Simulation summary

1. perovskite HoVO₃, element: O: r2SCAN, harmonic RMS displacement of O along one axis at 298 K (r2SCAN) 0.072 Å